Calculated properties

At the DFT-PBEsol level, Ca5Sb2OTe (space group P4/mmm) shows a ΔHf of -1.66 eV/atom.

At the PET-MAD-S 1.6 (machine-learned potential) level, Ga2AlN2As (space group P3m1) shows a ΔHf of -0.53 eV/atom.

According to DFT-HSE06, Al6SbAsTe4 (space group C2/m) has a ΔHf of -0.25 eV/atom.

At the SevenNet-0 (machine-learned potential) level, MgPd2Ga (space group P4/mmm) shows a ΔHf of -0.73 eV/atom.

According to DFT-r2SCAN, BaCoCuP2 (space group I-4m2) has a ΔHf of -0.68 eV/atom.

According to DFT (LDA), Ti3GaC (space group Cmcm) (remark: doubtful: it includes the strain energy of another functional's geometry) has a ΔHf of -0.72 eV/atom.

According to rVV10, In5GaSe6 (space group Cm) has a ΔHf of -0.47 eV/atom.

According to DFT-r2SCAN, Zn6TiO8 (space group Fm-3m) has a ΔHf of -1.84 eV/atom.

According to DFT-PBEsol, Ta2VMo2 (space group R-3m) has a ΔHf of -0.09 eV/atom.

At the OFR2 level, Na4AlInI6 (space group C2/m) shows a ΔHf of -1.10 eV/atom.

At the DFT-PBEsol level, La2InSn3Al4 (space group Amm2) shows a ΔHf of -0.25 eV/atom.

According to DFT-r2SCAN, Ti2CO (space group R3m) has a ΔHf of -1.94 eV/atom.

According to optPBE-vdW, Pd4Si (space group Cmmm) has a ΔHf of -0.41 eV/atom.

At the BEEF-vdW level, BaMgAgGe2 (space group I-4m2) shows a ΔHf of -0.42 eV/atom.

At the DFT-PBEsol level, In4HfO8 (space group C2/m) shows a ΔHf of -1.98 eV/atom.

At the DFT-PBEsol level, Au2GeSSe2 (space group Cmc2_1) shows a ΔHf of -0.08 eV/atom.